DFT results

crystal & case & theory & remark & result \\
\hline
H-terminated Si(111) (one H per top-layer Si atom) & Hf atom (in Cl3Hf; bonded to 3 Cl, and to Si of the surface) of the adsorbed product of the step Si-H* + HfCl4 → Si-HfCl3* + HCl, coverage 0.87 per nm² & HSE06 ΔSCF on r2SCAN+rVV10 geometries & not checked against measurements; the product may have lower forms; less sure, as electrons probably drifted into a level that the hole pulls down; less sure for a transition metal in a compound & ΔEB(Hf 4f7/2) relative to Hf bound to 4 Cl in HfCl4(g) -2.47 eV \\
hydroxylated monoclinic HfO2(-111), with 2.3 terminal OH and 2.3 bridging OH per nm² & Hf atom (in C12H30HfN3; bonded to 3 N and C, and to 2 O of the surface) of the adsorbed product of the step O-H* + Hf(NEt2)4 → O-Hf(NEt2)3* + HNEt2, coverage 0.76 per nm² & r2SCAN ΔSCF on r2SCAN+rVV10 geometries & not checked against measurements; the product may have lower forms; less sure for a transition metal in a compound & core-level Hf 4f7/2 binding-energy shift (relative to Hf bonded to 4 N in gaseous Hf(NEt2)4) 0.61 eV; initial-state part of the Hf 4f7/2 shift (relative to Hf bonded to 4 N in gaseous Hf(NEt2)4) 1.43 eV; final-state (screening) part of the Hf 4f7/2 shift (relative to Hf bonded to 4 N in gaseous Hf(NEt2)4) -0.82 eV \\
SiO2 (amorphous, dried, strained and exposed Si, free OH: 1.4/nm²) & Hf atom (in C6H16HfN2; bonded to 2 N, and to 3 O of the surface) of reacted Hf(NEtMe)4 (split into C6H16HfN2 (on O and Si) and 2 × C3H8N (on Si)), coverage 0.69 per nm² & HSE06 ΔSCF on r2SCAN+rVV10 geometries & not checked against measurements; one small patch, and a learned potential made the glass; the surface is metastable, as it has a lower form; other products may be lower; less sure for a transition metal in a compound & Hf 4f7/2 BE shift (ref. Hf bound to 4 N in gaseous TEMAH) 1.24 eV \\
bare Ge(100) p(2×2) surface with tilted dimers & Hf atom (bonded to 4 Cl, and to Ge of the surface) of intact adsorbed HfCl4, coverage 0.78 per nm² & r2SCAN ΔSCF on r2SCAN+rVV10 geometries & not checked against measurements; less sure, as electrons probably drifted into a level that the hole pulls down; less sure for a transition metal in a compound & ΔEB(Hf 4f7/2) relative to Hf bound to 4 Cl in HfCl4(g) -2.81 eV; screening term in ΔEB(Hf 4f7/2) relative to Hf bound to 4 Cl in HfCl4(g) -2.35 eV \\
bare TiN(100) surface & Hf atom (in C9H17HfN2; bonded to 2 N and 5 C, and to N of the surface) of the adsorbed product of the step HfCp(NMe2)3 → Hf(C5H5)(NMe2)2* + NMe2*, coverage 0.86 per nm² & RPBE ΔSCF on r2SCAN+rVV10 geometries & not checked against measurements; the program warned about the relaxation's electronic state; the product may have lower forms; less sure for a transition metal in a compound & core-level Hf 4f7/2 binding-energy shift (relative to Hf bonded to 3 N and 5 C in gaseous HfCp(NMe2)3, after adding the adsorbate-free surface's work function) -2.14 eV \\
clean surface of InGaZnO4 in the amorphous phase & Hf atom (bonded to 3 N and 5 C, and to O of the surface) of intact adsorbed HfCp(NMe2)3, coverage 0.86 per nm² & r2SCAN ΔSCF on r2SCAN+rVV10 geometries & not checked against measurements; one small patch, and a learned potential made the glass; less sure for a transition metal in a compound & Hf 4f7/2 CLS (reference: Hf coordinated to 3 N and 5 C in a free CpHf(NMe2)3 molecule) 1.39 eV; initial-state part of the Hf 4f7/2 shift (relative to Hf bonded to 3 N and 5 C in gaseous HfCp(NMe2)3) 2.32 eV; final-state (screening) part of the Hf 4f7/2 shift (relative to Hf bonded to 3 N and 5 C in gaseous HfCp(NMe2)3) -0.93 eV \\
hydroxylated α-Al2O3(0001) surface with 15.3 bridging OH groups per nm² & Hf atom (bonded to 4 O, and to 3 O of the surface) of intact adsorbed Hf(OMe)4, coverage 0.73 per nm² & HSE06 ΔSCF on r2SCAN+rVV10 geometries & not checked against measurements; less sure for a transition metal in a compound & core-level Hf 4f7/2 binding-energy shift (relative to Hf bonded to 4 O in gaseous Hf(OMe)4) -1.41 eV \\
hydroxylated m-ZrO2(-111) at a bridging OH coverage of 4.5 nm⁻² & Hf atom (in C7H12HfNO; bonded to O, N and 5 C, and to 2 O of the surface) of the adsorbed product of the step O-Hf(C5H5)(NMe2)2* + H2O → O-Hf(C5H5)(NMe2)(OH)* + HNMe2 (earlier: HfCp(NMe2)3 binds at O-H and loses NMe2 as HNMe2), coverage 0.75 per nm² & HSE06 ΔSCF on r2SCAN+rVV10 geometries & not checked against measurements; the product may have lower forms; less sure for a transition metal in a compound & Hf 4f7/2 CLS (reference: Hf coordinated to 3 N and 5 C in a free CpHf(NMe2)3 molecule) 0.36 eV \\
(0001) surface of β-Si3N4 with NH2 and NH coverages of 6.0 and 6.0 nm⁻² & Hf atom (in AlCl2H5HfN3; bonded to 3 N, and to 4 N of the surface) of the adsorbed product of the step Hf-N-H* + AlCl3 → Hf-N-AlCl2* + HCl (earlier: HfCl4 binds at N-H and loses Cl as HCl, then NH3 replaces the grafted group's Cl with NH2, releasing HCl (three times)), coverage 0.67 per nm² & HSE06 ΔSCF on r2SCAN+rVV10 geometries & not checked against measurements; the product may have lower forms; less sure for a transition metal in a compound & ΔEB(Hf 4f7/2) relative to Hf bound to 4 Cl in HfCl4(g) -4.98 eV \\
bare RuAl(110) surface & Hf atom (in Cl3Hf; bonded to 3 Cl, and to 2 Ru and Al of the surface) of reacted HfCl4 (split into Cl3Hf (on Al and Ru) and Cl (on Al and Ru)), coverage 1.00 per nm² & PBEsol ΔSCF on r2SCAN+rVV10 geometries & not checked against measurements; other products may be lower; less sure for a transition metal in a compound & XPS chemical shift of Hf 4f7/2 vs. Hf bonded to 4 Cl in HfCl4(g) (adsorbate-free surface work function added) -3.72 eV \\
pristine iridium (111) substrate & Hf atom (in HfI3; bonded to 3 I, and to 3 Ir of the surface) of reacted HfI4 (split into HfI3 (on Ir) and I (on Ir)), coverage 0.98 per nm² & RPBE ΔSCF on r2SCAN+rVV10 geometries & not checked against measurements; other products may be lower; less sure for a transition metal in a compound & XPS chemical shift of Hf 4f7/2 vs. Hf bonded to 4 I in HfI4(g) (adsorbate-free surface work function added) -2.27 eV \\
AlN(10-10), with one OH on each top Al and one H on each top N & Hf atom (bonded to 4 Cl, and to 2 O of the surface) of intact adsorbed HfCl4, coverage 1.08 per nm² & HSE06 ΔSCF on r2SCAN+rVV10 geometries & not checked against measurements; the surface is metastable, as it has a lower form; less sure for a transition metal in a compound & ΔEB(Hf 4f7/2) relative to Hf bound to 4 Cl in HfCl4(g) -2.31 eV \\
Ru(0001) slab with H adatoms in threefold fcc sites at full monolayer coverage & Hf atom (bonded to 4 N, and to 2 Ru of the surface) of intact adsorbed Hf(NMe2)4, coverage 0.99 per nm² & r2SCAN ΔSCF on r2SCAN+rVV10 geometries & not checked against measurements; partly dissociated, with a bond stretched by over 18%; a bond of the surface opens; less sure for a transition metal in a compound & core-level Hf 4f7/2 binding-energy shift (relative to Hf bonded to 4 N in gaseous Hf(NMe2)4, after adding the adsorbate-free surface's work function) 0.26 eV; initial-state part of the Hf 4f7/2 shift (relative to Hf bonded to 4 N in gaseous Hf(NMe2)4, after adding the adsorbate-free surface's work function) 2.31 eV; final-state (screening) part of the Hf 4f7/2 shift (relative to Hf bonded to 4 N in gaseous Hf(NMe2)4, after adding the adsorbate-free surface's work function) -2.05 eV \\
bare GaAs(110) surface & Hf atom (in Cl3Hf; bonded to 3 Cl, and to As of the surface) of the adsorbed product of the step HfCl4 → HfCl3* + Cl*, coverage 0.74 per nm² & PBEsol ΔSCF on r2SCAN+rVV10 geometries & not checked against measurements; the product may have lower forms; less sure, as electrons probably drifted into a level that the hole pulls down; less sure for a transition metal in a compound & ΔEB(Hf 4f7/2) relative to Hf bound to 4 Cl in HfCl4(g) -2.18 eV \\
pristine tungsten (110) substrate & Hf atom (in Cl3Hf; bonded to 3 Cl, and to 4 W of the surface) of the adsorbed product of the step HfCl4 → HfCl3* + Cl*, coverage 0.88 per nm² & RPBE ΔSCF on r2SCAN+rVV10 geometries & not checked against measurements; the product may have lower forms; less sure for a transition metal in a compound & XPS chemical shift of Hf 4f7/2 vs. Hf bonded to 4 Cl in HfCl4(g) (adsorbate-free surface work function added) -3.92 eV \\